{"formula": "ordered ZnS0.5Se0.5", "sg": "P3m1", "case": "P3m1 configuration, 38% heteroatomic pairs", "xc": "PET-OMat-S (machine-learned potential)", "ΔHf [eV atom⁻¹]": -0.75}
{"formula": "Ga2Ge4O11", "sg": "P-1", "xc": "rev-vdW-DF2", "ΔHf [eV atom⁻¹]": -1.77}
{"formula": "Sn2HfTiO6", "sg": "Amm2", "xc": "PW91", "ΔHf [eV atom⁻¹]": -2.40}
{"formula": "LiAsI4", "sg": "C2/m", "xc": "DFT (LDA)", "ΔHf [eV atom⁻¹]": -0.89}
{"formula": "Hf2ZrSnSe8", "sg": "I-42m", "xc": "DFT-PBE", "ΔHf [eV atom⁻¹]": -0.88}
{"formula": "ordered In0.75Al0.25P0.75As0.25", "sg": "Amm2", "xc": "DFT-PBE", "ΔHf [eV atom⁻¹]": -0.06}
{"formula": "ordered Sc0.25Ga0.25Al0.5N", "sg": "Cm", "xc": "DFT-PBE", "ΔHf [eV atom⁻¹]": -1.16}
{"formula": "SrPbTi2O6", "sg": "Imm2", "xc": "DFT-PBEsol", "ΔHf [eV atom⁻¹]": -2.85}
{"formula": "SnGeSe4", "sg": "P-3m1", "xc": "rVV10", "ΔHf [eV atom⁻¹]": -0.17}
{"formula": "Nb3MoCo12", "sg": "P4/mmm", "xc": "PET-OMat-S (machine-learned potential)", "ΔHf [eV atom⁻¹]": -0.12}
{"formula": "In4Ga2Sb3As3", "sg": "Cm", "xc": "PBE+D3(BJ)", "remark": "doubtful: it includes the strain energy of another functional's geometry", "ΔHf [eV atom⁻¹]": -0.11}
{"formula": "ordered Mg0.5Cd0.25Zn0.25O", "sg": "P3m1", "case": "P3m1 configuration, 30% heteroatomic pairs", "xc": "DFT-r2SCAN", "ΔHf [eV atom⁻¹]": -2.14}
{"formula": "Ca2BiTaO6", "sg": "Pmm2", "xc": "LAK", "remark": "doubtful: it includes the strain energy of another functional's geometry", "ΔHf [eV atom⁻¹]": -2.65}
{"formula": "FeNi2Te4", "sg": "Fd-3m", "xc": "MACE-MPA-0 (machine-learned potential)", "ΔHf [eV atom⁻¹]": -0.15}
{"formula": "Hf2ZrC2N", "sg": "P3m1", "xc": "RPBE", "remark": "doubtful: it includes the strain energy of another functional's geometry", "ΔHf [eV atom⁻¹]": -1.21}
{"formula": "ordered Cd0.5Hg0.5Se", "sg": "R3m", "xc": "rSCAN", "remark": "doubtful: it includes the strain energy of another functional's geometry", "ΔHf [eV atom⁻¹]": -0.49}
{"formula": "ScGe2SbTe5", "sg": "P3m1", "xc": "DFT-PBE", "remark": "doubtful: it includes the strain energy of another functional's geometry", "ΔHf [eV atom⁻¹]": -0.40}
{"formula": "ordered PbZr0.5Hf0.5O3", "sg": "P4mm", "xc": "RPBE", "ΔHf [eV atom⁻¹]": -2.52}
{"formula": "BiTaSe4", "sg": "Cm", "xc": "DFT (LDA)", "remark": "doubtful: it includes the strain energy of another functional's geometry", "ΔHf [eV atom⁻¹]": -0.36}
{"formula": "ordered AuGaSe0.5Te1.5", "sg": "Fmm2", "xc": "PET-MAD-S 1.6 (machine-learned potential)", "remark": "doubtful: it relaxed to a cell whose proportions differ from the given one's by over 8%", "ΔHf [eV atom⁻¹]": -0.01}
{"formula": "TaMoN2", "sg": "P-3m1", "xc": "DFT-PBEsol", "ΔHf [eV atom⁻¹]": -0.89}
{"formula": "PbHgSSe", "sg": "Pmm2", "xc": "DFT-PBE", "ΔHf [eV atom⁻¹]": -0.25}
{"formula": "Hf3NbO8", "sg": "Cmmm", "xc": "DFT-PBEsol", "remark": "doubtful: it includes the strain energy of another functional's geometry", "ΔHf [eV atom⁻¹]": -3.31}
{"formula": "FeRu", "sg": "R-3m", "xc": "MS2", "remark": "not the ground state; doubtful: it includes the strain energy of another functional's geometry", "ΔHf [eV atom⁻¹]": 0.17}
{"formula": "ordered W0.5Mo0.5SSe", "sg": "P3m1", "xc": "optB88-vdW", "ΔHf [eV atom⁻¹]": -0.81}
{"formula": "SbTaBi2I2", "sg": "P-6m2", "xc": "DFT-PBE", "remark": "doubtful: it includes the strain energy of another functional's geometry", "ΔHf [eV atom⁻¹]": 0.31}
{"formula": "BaMgCd4Sb4", "sg": "P2/m", "xc": "PET-OMat-S (machine-learned potential)", "ΔHf [eV atom⁻¹]": -0.30}
{"formula": "TiTaCN", "sg": "P4/mmm", "xc": "DFT-r2SCAN", "ΔHf [eV atom⁻¹]": -1.30}
{"formula": "ScGeBi3Te7", "sg": "P3m1", "xc": "DFT (LDA)", "remark": "doubtful: it includes the strain energy of another functional's geometry", "ΔHf [eV atom⁻¹]": -0.37}
{"formula": "Mg2Co3Cu3C2", "sg": "P-4m2", "xc": "DFT-r2SCAN", "remark": "doubtful: a missing or small moment may come from starting with too little spin, or none", "ΔHf [eV atom⁻¹]": 0.15}
{"formula": "ordered EuHf0.5Ti0.5O3", "sg": "Fm-3m", "xc": "PBE+U", "ΔHf [eV atom⁻¹]": -3.64}
{"formula": "YSc4N5", "sg": "Immm", "xc": "DFT-r2SCAN", "ΔHf [eV atom⁻¹]": -2.14}